formula & symmetry & functional & remark & calculated bandgap [eV] \\
\hline
orthorhombic PrAuAs2 & Cmce & r²SCAN & 4f levels left out & 0.00 \\
orthorhombic AlPS4 & P222 & HSE & - & 3.74 \\